First-principles data

DFT (LDA) gives orthorhombic In4BP4As (space group Imm2, No. 44) an isotropic shear modulus μ (Hill approximation) of 30.67 GPa, a VRH-averaged elastic modulus E of 81.27 GPa, a VRH Poisson's ratio of 0.325, a H_V (empirical estimate) of 4.632 GPa, a polycrystalline longitudinal elastic wave velocity v_l of 4.868 km s⁻¹ and an aggregate shear-wave velocity V_S of 2.480 km s⁻¹.

DFT-PBEsol predicts that orthorhombic ZrTa3Si4 (space group Pmm2, No. 25) (at 4.5 GPa) has a cell length a of 3.585 Å, a cell parameter along the b axis of 7.521 Å, a unit-cell parameter c of 4.601 Å, a mass density of 9.991 g/cm^3, a mean nearest-neighbour distance of 2.588 Å and a distance from tantalum to the closest atom in its first coordination shell of 2.569 Å.

DFT-PBEsol gives monoclinic CoNi3Ge2Si2 (space group Pm, No. 6) (-1.5% uniaxial strain along [010]) a DOS near E_F (about ±0.2 eV) of 0.292 states/eV per atom, an E_strain of 0.349 meV/atom and a uniaxial stress σ (positive in tension) of -0.513 GPa.

MACE-MPA-0 (machine-learned potential) gives PbGeSSe (space group R3m) an isotropic shear modulus μ (Hill approximation) of 13.93 GPa, a VRH-averaged elastic modulus E of 36.19 GPa, an elastic constant C11 of 69.22 GPa, an elastic constant C12 of 22.13 GPa, an elastic constant C13 of 21.31 GPa and an elastic constant C33 of 28.69 GPa.